| compound | case | method | remark | result |
|---|---|---|---|---|
| amorphous SiO₂ with 4.1 Si-CH₃ groups/nm² | (dimethylamino)trimethylsilane adsorbed, 1.45 nm² supercell | transition-state theory on ωB97M-V//r2SCAN+rVV10 | not checked against measurements; one patch of a glass that a learned potential made; the slab may have a lower form | Arrhenius activation energy of molecular desorption (250 °C) 0.57 eV; log10 of the rate constant of molecular desorption in s⁻¹ (150 °C) 10.3; log10 of the rate constant of molecular desorption in s⁻¹ (250 °C) 11.7; log10 of the rate constant of molecular desorption in s⁻¹ (350 °C) 12.5; log10 of the rate constant of molecular desorption in s⁻¹ (450 °C) 13.1 |
| bare W(110) | bis(ethylcyclopentadienyl)ruthenium adsorbed on a full inhibitor layer of butanal (bound by butanal → C4H7O* + ½ H2; 4.0 per nm²), 1.48 nm² cell | transition-state theory on optB88-vdW//r2SCAN+rVV10 | not checked against measurements; with estimated vibrations | Arrhenius activation energy of molecular desorption (250 °C) 0.77 eV; log10 of the rate constant of molecular desorption in s⁻¹ (150 °C) 9.1; log10 of the rate constant of molecular desorption in s⁻¹ (250 °C) 10.8; log10 of the rate constant of molecular desorption in s⁻¹ (350 °C) 12.0 |
| β-Si₃N₄(0001) surface terminated with 6.0 OH nm⁻² and 6.0 NH nm⁻² | bis(ethylcyclopentadienyl)ruthenium adsorbed on a full inhibitor layer of (dimethylamino)trimethylsilane (bound by SiMe3(NMe2) + H* → SiC3H9* + C2H7N; 2.0 per nm²), less one molecule per cell,, 1.50 nm² supercell | transition-state theory on rev-vdW-DF2//r2SCAN+rVV10 | not checked against measurements; the slab has a lower form; with estimated vibrations | Arrhenius activation energy of molecular desorption (250 °C) 0.87 eV; log10 of the rate constant of molecular desorption in s⁻¹ (150 °C) 7.8; log10 of the rate constant of molecular desorption in s⁻¹ (250 °C) 9.8; log10 of the rate constant of molecular desorption in s⁻¹ (350 °C) 11.2 |